Ga2 Ge2 In2 Se3 Te3 (space group Amm2) was studied in HSE06 hybrid DFT, where its density of states within about 0.4 eV of the Fermi level equals 0.262 states/eV per atom. S1 Se1 Sn6 Te4 (space group P3m1) (with the lattice vectors of Ge6SSeTe4) was studied in HLE17 (remark: doubtful), where its density of states within about 0.4 eV of the Fermi level equals 0.081 states/eV per atom. Eu2 O2 S1 (space group P-3m1) was studied in MVS, where its density of states within about 0.4 eV of the Fermi level equals 0.557 states/eV per atom, its spin polarisation near the Fermi level equals 99.02 % and its largest spin moment on one atom equals 5.971 μB. Within WC, Ruddlesden-Popper Sr3Fe2O6 (+4.5% shear deformation between [001] and [110]) (remark: not the ground state) is found to have a density of states within about 0.4 eV of the Fermi level of 0.372 states/eV per atom, a spin polarisation near the Fermi level of -69.95 % and a largest spin moment on one atom of 3.539 μB. the hafnium molybdenum platinum sulfide HfMo2PtS8 (space group C2/m) was studied in DFT-LDA, where its density of states within about 0.4 eV of the Fermi level equals 0.509 states/eV per atom. AlB2-type titanium diboride was studied in r2SCAN meta-GGA, where its density of states within about 0.4 eV of the Fermi level equals 0.136 states/eV per atom, its Drude plasma energy (in the basal plane) equals 3.789 eV, its resistivity times mean free path, ρλ (mean over directions) equals 22.92 10⁻¹⁶ Ω m², its resistivity times mean free path, ρλ (in the basal plane) equals 21.09 10⁻¹⁶ Ω m² and its resistivity times mean free path, ρλ (along c) equals 27.73 10⁻¹⁶ Ω m². Sc3Ru2Au intermetallic (space group P4/mmm) was studied in rVV10, where its density of states within about 0.4 eV of the Fermi level equals 0.444 states/eV per atom. the niobium tin sulfide NbSn3S8 (space group P-3m1) (pressure: 1 GPa) was studied in HISS, where its density of states within about 0.4 eV of the Fermi level equals 0.249 states/eV per atom.